Calculated properties

Q: What does PBE+D3(BJ) give for TaWS<sub>2</sub>Se<sub>2</sub> [P-6m2]?
A: The E<sub>form</sub> is -0.8 eV per atom.

Q: What does GGA-PBE give for intermetallic Mn<sub>4</sub>CoPtNi<sub>2</sub> [P4mm]?
A: The E<sub>form</sub> is -0.1 eV per atom.

Task: estimate the DFT-LDA result for the molybdenum tungsten telluride MoWTe<sub>4</sub> [P-6m2].
Answer: E<sub>form</sub> -0.2 eV per atom

Task: estimate the GGA-PBEsol result for intermetallic Fe<sub>2</sub>CoPt [Cmmm].
Answer: E<sub>form</sub> -0.1 eV per atom

Task: estimate the DFT-LDA result for alpha-lithium metagallate [R-3m].
Answer: E<sub>form</sub> -2.3 eV per atom

Task: estimate the GGA-PBE result for the titanium ruthenium oxide TiRuO<sub>4</sub> [P-42<sub>1</sub>m].
Answer: E<sub>form</sub> -2.0 eV per atom

Q: What does LAK give for intermetallic FePt<sub>2</sub>Ni [P4/mmm] (remark: doubtful: it includes the strain energy of another functional's geometry)?
A: The E<sub>form</sub> is -0.4 eV per atom.

Task: estimate the GGA-PBE result for FeRu3PtNi3 [P-4m2].
Answer: E<sub>form</sub> 0.1 eV per atom

Task: estimate the GGA-PBE result for the yttrium gallium aluminum nitride YGaAlN<sub>3</sub> [Cm] (Cm-type order, 29% pairs of dissimilar atoms).
Answer: E<sub>form</sub> -1.1 eV per atom

Q: What does PBE+U give for LiCr7O12 [Im-3]?
A: The E<sub>form</sub> is -2.1 eV per atom.

Task: estimate the rev-vdW-DF2 result for the chromium iron bromide CrFeBr<sub>4</sub> [Cm].
Answer: E<sub>form</sub> -0.7 eV per atom

Task: estimate the PET-OMat-S (machine-learned potential) result for HfCoSi [F-43m].
Answer: E<sub>form</sub> -0.6 eV per atom